Calculated properties

GeS2 glass, one HF molecule, single-cell bottleneck, center-to-nearest-atom distance 3.3 Å in the pristine glass, closest approach 2.70 Å between H and S | transition-state theory on r2SCAN+rVV10 (remark: not checked against measurements; a learned potential made the glass; uncertain by an order of magnitude or more; a real film may be far more permeable) | decadic logarithm of the gas permeability coefficient in mol·m⁻¹·s⁻¹·Pa⁻¹ for that cell at infinite dilution and 200 °C: -9.9 | decadic logarithm of the gas permeability coefficient in mol·m⁻¹·s⁻¹·Pa⁻¹ for that cell at infinite dilution and 400 °C: -10.6
amorphous SiOₓ with x = 1.75 (modelled as Si40O70), one NH3 molecule, at one cell's bottleneck, in a ring of 10 Si and 9 O atoms, centred 1.86 Å from the nearest atom of the undisturbed glass, closest contact H to O 2.09 Å | transition-state theory on r2SCAN+rVV10 (remark: not checked against measurements; the glass is a bond-switching model; a lower path may be missing; uncertain by an order of magnitude or more; a real film may be far more permeable) | decadic logarithm of the gas permeability coefficient in mol·m⁻¹·s⁻¹·Pa⁻¹ for that cell at infinite dilution and 200 °C: -22.1 | decadic logarithm of the gas permeability coefficient in mol·m⁻¹·s⁻¹·Pa⁻¹ for that cell at infinite dilution and 400 °C: -20.2 | decadic logarithm of the gas permeability coefficient in mol·m⁻¹·s⁻¹·Pa⁻¹ for that cell at infinite dilution and 900 °C: -18.1
amorphous SiOₓ with x = 1.5 (modelled as Si44O66), one triplet O2 molecule, at one cell's bottleneck, in a ring of 7 Si and 7 O atoms, centred 2.32 Å from the nearest atom of the undisturbed glass, closest contact O to O 2.50 Å | transition-state theory on r2SCAN+rVV10 (remark: not checked against measurements; the glass is a bond-switching model; the search can miss sites where the gas takes an electron or reacts; uncertain by an order of magnitude or more; a real film may be far more permeable) | decadic logarithm of the gas permeability coefficient in mol·m⁻¹·s⁻¹·Pa⁻¹ for that cell at infinite dilution and 25 °C: -26.0 | decadic logarithm of the gas permeability coefficient in mol·m⁻¹·s⁻¹·Pa⁻¹ for that cell at infinite dilution and 200 °C: -22.0 | decadic logarithm of the gas permeability coefficient in mol·m⁻¹·s⁻¹·Pa⁻¹ for that cell at infinite dilution and 400 °C: -19.9 | decadic logarithm of the gas permeability coefficient in mol·m⁻¹·s⁻¹·Pa⁻¹ for that cell at infinite dilution and 900 °C: -17.7
amorphous TiSi2O6, one NH3 molecule, at one cell's bottleneck, in a ring of 1 Ti, 7 Si and 8 O atoms, centred 1.71 Å from the nearest atom of the undisturbed glass, closest contact H to O 1.98 Å | transition-state theory on r2SCAN+rVV10 (remark: not checked against measurements; a learned potential made the glass; a lower path may be missing; uncertain by an order of magnitude or more; a real film may be far more permeable) | decadic logarithm of the gas permeability coefficient in mol·m⁻¹·s⁻¹·Pa⁻¹ for that cell at infinite dilution and 200 °C: -23.7 | decadic logarithm of the gas permeability coefficient in mol·m⁻¹·s⁻¹·Pa⁻¹ for that cell at infinite dilution and 400 °C: -21.2 | decadic logarithm of the gas permeability coefficient in mol·m⁻¹·s⁻¹·Pa⁻¹ for that cell at infinite dilution and 900 °C: -18.5
La2Si2O7 glass, one Ne atom | transition-state theory on rev-vdW-DF2 on r2SCAN+rVV10 geometries (remark: not checked against measurements; a learned potential made the glass; uncertain by an order of magnitude or more; a real film may be far more permeable; in some cells the energy may include a settling of the glass, or the top is approximate, as no saddle converged, or the gas only turns or shifts at the saddle) | log10 of the permeation coefficient in mol/(m·s·Pa) (low-pressure limit, 25 °C, median of 5 cells): -40.6 | log10 of the permeation coefficient in mol/(m·s·Pa) (low-pressure limit, 200 °C, median of 5 cells): -30.8 | log10 of the permeation coefficient in mol/(m·s·Pa) (low-pressure limit, 400 °C, median of 5 cells): -25.8 | log10 of the permeation coefficient in mol/(m·s·Pa) (low-pressure limit, 900 °C, median of 5 cells): -20.7
LaAlO3 glass, one He atom | transition-state theory on PBE0-D3(BJ) on r2SCAN+rVV10 geometries (remark: not checked against measurements; a learned potential made the glass; uncertain by an order of magnitude or more; a real film may be far more permeable; in some cells the top is approximate, as no saddle converged) | log10 of the permeation coefficient in mol/(m·s·Pa) (low-pressure limit, 25 °C, median of 5 cells): -33.9 | log10 of the permeation coefficient in mol/(m·s·Pa) (low-pressure limit, 200 °C, median of 5 cells): -26.3 | log10 of the permeation coefficient in mol/(m·s·Pa) (low-pressure limit, 400 °C, median of 5 cells): -22.5
Hf2Si2O5N2 glass, one H2O molecule, at one cell's bottleneck, in a ring of 2 Hf, 4 Si, 1 N and 5 O atoms, centred 1.72 Å from the nearest atom of the undisturbed glass, closest contact H to O 1.38 Å | transition-state theory on r2SCAN+rVV10 (remark: not checked against measurements; a learned potential made the glass; for the intact gas, which may also react with the glass; uncertain by an order of magnitude or more; a real film may be far more permeable) | decadic logarithm of the gas permeability coefficient in mol·m⁻¹·s⁻¹·Pa⁻¹ for that cell at infinite dilution and 200 °C: -27.0 | decadic logarithm of the gas permeability coefficient in mol·m⁻¹·s⁻¹·Pa⁻¹ for that cell at infinite dilution and 400 °C: -23.8 | decadic logarithm of the gas permeability coefficient in mol·m⁻¹·s⁻¹·Pa⁻¹ for that cell at infinite dilution and 900 °C: -20.5
ZrSiO4 glass, one N2 molecule | transition-state theory on r2SCAN+rVV10 (remark: not checked against measurements; a learned potential made the glass; uncertain by an order of magnitude or more; a real film may be far more permeable; in some cells what the saddle joins is unconfirmed, or the barrier is only a lower bound for its path) | log10 of the permeation coefficient in mol/(m·s·Pa) (low-pressure limit, 25 °C, median of 5 cells): -53.2 | log10 of the permeation coefficient in mol/(m·s·Pa) (low-pressure limit, 200 °C, median of 5 cells): -39.4 | log10 of the permeation coefficient in mol/(m·s·Pa) (low-pressure limit, 400 °C, median of 5 cells): -32.3 | log10 of the permeation coefficient in mol/(m·s·Pa) (low-pressure limit, 900 °C, median of 5 cells): -25.1
MgAl2O4 glass, one Ne atom | transition-state theory on r2SCAN+rVV10 (remark: not checked against measurements; a learned potential made the glass; uncertain by an order of magnitude or more; a real film may be far more permeable) | log10 of the permeation coefficient in mol/(m·s·Pa) (low-pressure limit, 25 °C, median of 5 cells): -55.0 | log10 of the permeation coefficient in mol/(m·s·Pa) (low-pressure limit, 200 °C, median of 5 cells): -39.9 | log10 of the permeation coefficient in mol/(m·s·Pa) (low-pressure limit, 400 °C, median of 5 cells): -32.3
amorphous HfAl2O5, one Ne atom | transition-state theory on rev-vdW-DF2 on r2SCAN+rVV10 geometries (remark: not checked against measurements; a learned potential made the glass; uncertain by an order of magnitude or more; a real film may be far more permeable; in some cells the top is approximate, as no saddle converged, or what the saddle joins is unconfirmed, or the barrier is only a lower bound for its path) | log10 of the permeation coefficient in mol/(m·s·Pa) (low-pressure limit, 25 °C, median of 5 cells): -64.5 | log10 of the permeation coefficient in mol/(m·s·Pa) (low-pressure limit, 200 °C, median of 5 cells): -45.9 | log10 of the permeation coefficient in mol/(m·s·Pa) (low-pressure limit, 400 °C, median of 5 cells): -36.5
GeSe2 glass, one HF molecule, at one cell's bottleneck, in a ring of 13 Ge and 13 Se atoms, centred 2.9 Å from the nearest atom of the undisturbed glass, closest contact H to Se 2.40 Å | transition-state theory on r2SCAN+rVV10 (remark: not checked against measurements; a learned potential made the glass; uncertain by an order of magnitude or more; a real film may be far more permeable) | decadic logarithm of the gas permeability coefficient in mol·m⁻¹·s⁻¹·Pa⁻¹ for that cell at infinite dilution and 200 °C: -12.1 | decadic logarithm of the gas permeability coefficient in mol·m⁻¹·s⁻¹·Pa⁻¹ for that cell at infinite dilution and 400 °C: -12.5
normal-density amorphous SiO2 generated by bond switching, one HF molecule | transition-state theory on PBE0-D3(BJ) on r2SCAN+rVV10 geometries (remark: not checked against measurements; the glass is a bond-switching model; may hold only below about 10^3 Pa; uncertain by an order of magnitude or more; a real film may be far more permeable) | log10 of the permeation coefficient in mol/(m·s·Pa) (low-pressure limit, 25 °C, median of 5 cells): -17.2